At the LAK ΔSCF on r²SCAN geometries level, a Zn atom (with a share of the trapped electrons; neighbours O at 1.94, 2.03 and 2.13 Å; nearest metal Zn at 2.48 Å; 6.02 Å from the defect) at interstitial H (charge -1; as a hydroxyl; nearest metals Zn at 2.3 Å, In at 2.4 Å, Zn at 2.4 Å, Zn at 2.5 Å and Zn at 2.8 Å) in a-InGaZnO4 (remark: not checked against measurements; a learned potential made the glass; it may ionize in a larger cell; metals trap two of the electrons, and in HSE06 such forms are almost never as stable as charge +1; includes a lasting rearrangement of the glass; without the cell's charged background, about 0.2 eV higher per unit of positive charge) shows a ΔEB(Zn 2p) with respect to the pristine-film Zn average of -0.95 eV. At the HSE06 ΔSCF on r²SCAN geometries level, a Zn atom (with a share of the trapped electrons; neighbours O at 1.96, 1.99 and 2.30 Å; nearest metal Zn at 2.42 Å; 3.77 Å from the defect) at interstitial H (charge -1; as a hydroxyl; nearest metals Zn at 2.6 Å, In at 2.7 Å, In at 2.7 Å, In at 2.8 Å and Zn at 3.0 Å) in a-InGaZnO (In:Ga:Zn = 2:1:2) (remark: not checked against measurements; a learned potential made the glass; metals trap two of the electrons, and in HSE06 such forms are almost never as stable as charge +1; includes a lasting rearrangement of the glass; without the cell's charged background, about 0.2 eV higher per unit of positive charge) shows a ΔEB(Zn 2p) with respect to the pristine-film Zn average of 0.22 eV. According to r²SCAN ΔSCF, a Zn atom (with a share of the trapped electrons; neighbours O at 1.94, 1.99 and 1.99 Å; nearest metal In at 2.53 Å; 4.38 Å from the defect) at interstitial H (charge -1; as a hydroxyl; nearest metals Zn at 2.6 Å, Zn at 2.6 Å, Ga at 2.6 Å, Ga at 2.6 Å and In at 2.9 Å) in a-InGaZnO (In:Ga:Zn = 1:1:2) (remark: not checked against measurements; a learned potential made the glass; metals trap two of the electrons, and in HSE06 such forms are almost never as stable as charge +1; includes a lasting rearrangement of the glass; without the cell's charged background, about 0.2 eV higher per unit of positive charge) has a ΔEB(Zn 2p) with respect to the pristine-film Zn average of 0.20 eV.